Simulation summary

DFT-PBEsol predicts that LiLa5Si4 [Amm2] (remark: doubtful: the cell and its end members may not have kept one structure) has an energy of mixing from La3Si2 and Li3Si2 in the P4/mbm structure of 43.74 meV/atom.